amorphous WN with one W atom replaced by Hf, mean over sites by r2SCAN meta-GGA (remark: not checked against measurements; a learned potential made the glass; sites were chosen for an easy hop of the host's atom) => solute–vacancy binding energy for an adjacent W vacancy (positive = attraction) -0.04 eV, migration energy for exchange with a neighbouring W vacancy 0.67 eV, difference in vacancy-mediated diffusion activation energy from W self-diffusion, taken as barrier difference less vacancy binding energy -0.50 eV
amorphous Ta₄₀W₃₅Si₂₅ with one W atom replaced by Ag, mean over sites by PBEsol on r2SCAN geometries (remark: not checked against measurements; a learned potential made the glass; only 1 site gave a value; sites were chosen for an easy hop of the host's atom) => solute–vacancy binding energy for an adjacent W vacancy (positive = attraction) 0.20 eV, migration energy for exchange with a neighbouring W vacancy 1.95 eV, difference in vacancy-mediated diffusion activation energy from W self-diffusion, taken as barrier difference less vacancy binding energy -0.98 eV
amorphous Ru₄₆W₂₈N₂₆ with one W atom replaced by Mo, mean over sites by RPBE on r2SCAN geometries (remark: not checked against measurements; a learned potential made the glass; only 2 sites gave a value; sites were chosen for an easy hop of the host's atom) => solute–vacancy binding energy for an adjacent W vacancy (positive = attraction) -0.05 eV, migration energy for exchange with a neighbouring W vacancy 1.10 eV, difference in vacancy-mediated diffusion activation energy from W self-diffusion, taken as barrier difference less vacancy binding energy -0.16 eV
Na on W's site in amorphous WN, mean over sites by PBEsol on r2SCAN geometries (remark: not checked against measurements; a learned potential made the glass; only 2 sites gave a value; sites were chosen for an easy hop of the host's atom) => solute–vacancy binding energy for an adjacent W vacancy (positive = attraction) -0.02 eV